Computed values

LAK on r2SCAN geometries gives Te-doped Si3Ge (P-4m2, 1.5×10²¹ cm⁻³, 4.17% of Si sites substituted) (ordered alloy, periodic array of neutral dopants, site beside 2 Si and 2 Ge, at the undoped r2SCAN lattice, site symmetry mm2, no spin-orbit coupling) (remark: not checked against measurements; another form is close in energy, and other methods may prefer it; the sampled k-points may miss some valleys) a Fermi level relative to the conduction band minimum of the undoped host at the same electron concentration with a jellium background of 0.664 eV.
r2SCAN-D4//ωB97X-D3(BJ) predicts that the gas-phase reaction WF6 + Si(NH2)4 → W(NH2)F5 + SiF(NH2)3 (second reactant: a molecular model of an amino group; surface modeled: silicon nitride) (remark: not checked against measurements; part of the path wasn't followed, so the barrier may be higher) has a relative enthalpy ΔH of the singlet TS at 298 K (separated reactants as zero) of 30.2 kJ mol⁻¹.